1. zinc blende Si₀.₅Ge₀.₅ (110), 6.0-Å-thick slab passivated with hydrogen: PBE distance between the film's outermost nuclei other than H 3.901 Å, shortest distance between two atoms other than H 2.410 Å